| Compound | Space group | Case | Method | Result |
|---|---|---|---|---|
| Sn5Sb | Cm | (010) surface, 12.1 Å film | MACE-MPA-0 (machine-learned potential) | surface energy 0.3 J/m2 |
| rock-salt SeSn | Fm-3m | indium incorporated on the tin sublattice (InSn), 1 in 16 | DFT-PBE | lattice constant a 6.048 Å; mean distance from the doped site to its 6 nearest neighbours 3.031 Å; change in volume per atom -0.397 % |